Computed values

trigonal Zr₃CN₂ [P3̄m1] / TPSS (remark: doubtful: it includes the strain energy of another functional's geometry) / total energy with respect to the C2/m configuration with 44% unlike-atom pairs 8.861 meV per atom
TiWTa2 [C2/c] / GGA-PBE (remark: doubtful: it includes the strain energy of another functional's geometry) / total energy with respect to the C2/m configuration with 44% unlike-atom pairs -0.532 meV per atom